α-cristobalite SiO2(101) with 4.9 single silanols per nm², band of the O-H stretch of OH bonded to Si (the higher in wavenumber of 2 such; one mode per cell) at the reacting site before the step La-O-H* + HfCl4 → La-O-HfCl3* + HCl (earlier: LaCp3 binds at O-H and loses Cp as CpH, then H2O replaces the grafted group's Cp with OH, releasing CpH (twice)), 1.6 nm² cell | r2SCAN+rVV10 (remark: not checked against measurements; other bonds also changed, which the equation doesn't show) | infrared intensity (per cell, field normal to the surface) 46 km/mol